DFT results

formula & symmetry & system & theory & remark & result \\
\hline
cubic lanthanum dihydride & - & V_{La}^{0} defect, 48-site supercell, μ_H at the H-rich limit & PET-OMat-S (machine-learned potential) & - & E_f 1.23 eV \\
sinoite (disilicon dinitride oxide) & - & (010)-oriented surface, 11.0 Å thick layer & GGA-PBEsol & - & IP 6.36 eV \\
Li2ZrWO6 (lithium zirconium tungsten oxide) & R3 & Li_{W}^{0} defect, 40-atom simulation cell & GGA-PBEsol & - & average outward movement of the atoms coordinating the defect site 0.171 Å; maximum change in position of a host atom 0.322 Å \\
GeSiCSn & R3m & (11-20)-oriented surface, 3.8 Å thick layer & GGA-PBEsol & - & IP 4.82 eV \\
α-germanium monosulfide & - & atomically thin sheet, thickness of 3 layers & GLLB-SC & doubtful & electron effective mass 1.66 m0 \\
CuPt-ordered InAlP2 & R3m & (11-20) surface, 4.1 Å film & optB88-vdW & - & electron affinity (EA) 3.87 eV \\
Ga5As4Sb & Imm2 & (100) surface, 8.2 Å film & HSE06@PBE & - & calculated direct gap E_g,dir 1.493 eV \\
SiGe & Ama2 & (010)-oriented surface, H-passivated thin film, t = 11.1 Å & GGA-PBEsol & - & IP 4.75 eV \\